| Crystal | Case | Method | Remark | Result |
|---|---|---|---|---|
| gaseous CH2SH | name: sulfanylmethyl radical | CCSD(T)//ωB97X-D3(BJ) | not checked against measurements | vertical ionization energy 7.56 eV; anion vertical detachment energy 1.26 eV |
| gaseous HfF2(NH3) | name: amminedifluorohafnium | ωB97M-V//ωB97X-D3(BJ) | not checked against measurements; the spin-orbit correction may lower a closed shell slightly too much | vertical ionization energy 6.40 eV; adiabatic ionization energy 6.03 eV; vertical electron affinity 0.09 eV; adiabatic electron affinity (the anion is in loosely held pieces) 0.17 eV |
| gaseous SiMe(NMe2)3 | name: tris(dimethylamino)(methyl)silane | PBE0-D3(BJ)//ωB97X-D3(BJ) | not checked against measurements | vertical ionization energy 7.46 eV; adiabatic ionization energy 6.97 eV |
| gaseous TeH(SiMe3) | name: hydrido(trimethylsilyl)tellurium | r2SCAN-D4//ωB97X-D3(BJ) | not checked against measurements | vertical ionization energy 8.07 eV; adiabatic ionization energy 7.85 eV |
| gaseous NHBr2 | name: dibromoamine | CCSD(T)//ωB97X-D3(BJ) | - | vertical ionization energy 9.89 eV |
| gaseous SiF3(NEtMe) | name: (ethylmethylamino)trifluorosilane | B2GP-PLYP-D3(BJ)//ωB97X-D3(BJ) | not checked against measurements | vertical ionization energy 9.41 eV; adiabatic ionization energy 8.79 eV |
| gaseous ZnMe(iBu) | name: isobutyl(methyl)zinc | PBE0-D3(BJ)//ωB97X-D3(BJ) | - | vertical ionization energy 8.65 eV |
| gaseous InHMe2 | name: hydridodimethylindium | CCSD(T)//ωB97X-D3(BJ) | not checked against measurements | vertical ionization energy 9.37 eV; adiabatic ionization energy 8.40 eV; adiabatic electron affinity 0.33 eV; anion vertical detachment energy 0.99 eV |
| gaseous Rh(Me-amd)(C2H4)2 | name: (N,N'-dimethylacetamidinato)bis(ethylene)rhodium | ωB97M-V//ωB97X-D3(BJ) | not checked against measurements | vertical ionization energy 7.09 eV; adiabatic ionization energy 6.62 eV; adiabatic electron affinity 0.18 eV; anion vertical detachment energy 2.23 eV |
| gaseous SnCl2(OH) | name: dichloro(hydroxo)tin | ωB97M-V//ωB97X-D3(BJ) | not checked against measurements | vertical ionization energy 9.48 eV; adiabatic ionization energy 8.49 eV; vertical electron affinity 2.96 eV; adiabatic electron affinity 3.82 eV; anion vertical detachment energy 4.44 eV |
| gaseous MoS | name: molybdenum monosulfide | r2SCAN-D4//ωB97X-D3(BJ) | not checked against measurements | vertical ionization energy 7.47 eV; adiabatic ionization energy 7.46 eV; vertical electron affinity 1.49 eV; adiabatic electron affinity 1.59 eV; anion vertical detachment energy 1.63 eV |
| gaseous Ir(N2) | name: (dinitrogen)iridium | PBE0-D3(BJ)//ωB97X-D3(BJ) | not checked against measurements | vertical ionization energy 8.27 eV; adiabatic ionization energy 8.28 eV; vertical electron affinity 1.04 eV |